DFT results

At the r²SCAN+rVV10 level, InGeF3 (P2_1) shows an E_form of -2.05 eV/atom.
According to r²SCAN+rVV10, La8GeSe4S3 (R-3m) has a resistivity × MFP, worst axis of 34.3 ×10⁻¹⁶ Ω m².